Computed values

WMoTeSe3 (space group Cm, No. 8), (001) slab by r²SCAN → γ_surf 0.04 J/m²
Ca4Pt (space group I4/mmm, No. 139) by r²SCAN → density ρ 3.24 g/cm³, cohesive energy 3.29 eV/atom, Fermi-level density of states 0.558 per eV per atom
Ba4MnO6 (space group I4/mmm, No. 139) by r²SCAN → G 48 GPa, elastic modulus (E) 122 GPa
Tb19As7Se18 (space group Cm, No. 8) by r2SCAN+rVV10 (remark: 4f moments left out) → net magnetization 0.00 Bohr magnetons per atom
CaThGeTe (space group P4/mmm, No. 123) by r2SCAN+rVV10 → density ρ 6.61 g/cm³, energy above the convex hull of competing phases 165 meV atom⁻¹, cohesive energy 5.03 eV/atom, Fermi-level density of states 0.11 per eV per atom
CrHfNb10Te16 (space group Pm, No. 6), (10-1) slab, slab: large by r²SCAN → E_ads(H) from r2SCAN -0.78 eV, E_ads(N) from r2SCAN -1.19 eV, r2SCAN adsorption energy of H relative to that of N 0.40 eV
SrMg2I6 (space group P-31m, No. 162) by r²SCAN → net magnetization 0.00 Bohr magnetons per atom
NbPt (space group Pmmm, No. 47), (111) slab by r²SCAN → γ_surf 2.18 J/m²